[r2SCAN with HSE06 band edges] Al₈SbAs₇ (F-43m), v(Al) defect, lattice site 16e (0.13, 0.13, 0.13), growth environment where the defect forms most readily (remark: further charges may be stable): formation energy with Fermi level in mid gap = 2.98 eV